Formula	Space group	System	Method	WF [eV]
Ti5C4O	Immm	(001) surface, 15.2 Å film	BEEF-vdW	3.80